hybrid DFT (HSE06) gives 2H-NiBaO3 (+2% equibiaxial strain in (11-20)) a calculated band gap of 3.14 eV. PET-OMat-S+D3(BJ) (machine-learned potential) gives ordered Hg0.25Zn0.75Se0.5Te0.5 [Pmm2] a shear modulus (Hill average) of 20.39 GPa, a Young's modulus (Hill average) of 54.04 GPa, a Poisson's ratio (Hill average) of 0.325, a longitudinal speed of sound in a polycrystal of 3.554 km/s, a transverse speed of sound in a polycrystal of 1.808 km/s and an elastic Debye temperature of 201.2 K.